DFT results

PBEsol+SOC gives orthorhombic Fe5Co (space group Cmmm, #65) a magnetic moment of 2.4 Bohr magnetons per atom.
SCAN gives WAg3 (space group Pmmm) a density of electronic states g(E) within roughly 0.2 eV on either side of the Fermi level of 0.450 states/eV per atom and an avg. Fermi velocity v_F of 4.911 10⁵ m/s.
HSE06 hybrid DFT gives orthorhombic Hf2Nb2C3N (space group Pmmm, #47) a density of electronic states g(E) within roughly 0.2 eV on either side of the Fermi level of 0.180 states/eV per atom.
WC predicts that tetragonal Ta3Si (space group I4/mmm, #139) has a density of electronic states g(E) within roughly 0.2 eV on either side of the Fermi level of 1.000 states/eV per atom.
DFT-LDA predicts that tetragonal GeSi2 (space group I-4m2, #119) has a calculated bandgap of 0.4 eV.
r2SCAN meta-GGA predicts that cubic Cs2LiAlCl6 (space group Fm-3m, #225) (remark: doubtful) has a directional harmonic mean hole mass ⟨1/m_h*⟩⁻¹ of 1.519 m₀.
r2SCAN meta-GGA gives monoclinic Fr2Na3Br4Cl (space group C2/m, #12) a max. Γ phonon freq. (computed cell) of 187.1 1/cm and an enthalpy of mixing ΔH_mix from the C2/m end members Fr2Na3Br5 and Fr2Na3Cl5 of -2.245 meV per atom.
r2SCAN meta-GGA gives hexagonal La2Cu2SbP (space group P-6m2, #187) a ΔE_f of -1.0 eV/atom.
DFT (PBEsol) gives orthorhombic MgGeZn2S4 (space group Pmm2, #25) a volume of 24 A^3/atom.
DFT (PBEsol) gives monoclinic Li2Ba2ZrS5 (space group C2/m, #12) a directional harmonic mean hole mass ⟨1/m_h*⟩⁻¹ of 0.609 m₀, a Hill shear modulus of 26.39 GPa, an aggregate Young's modulus Y (VRH) of 66.33 GPa, a Poisson's ratio ν_H in the Hill approximation of 0.257 and a longitudinal acoustic velocity (polycrystalline average) of 4.500 km s⁻¹.
rMS-RPBEl predicts that hexagonal SrRhP (space group P-6m2, #187) has a volume of 22 A^3/atom.
Stillinger-Weber (force field) predicts that trigonal Cd5HgSTe5 (space group P3m1, #156) (remark: without LO-TO splitting) has a highest optical phonon frequency at Γ of 329 1/cm.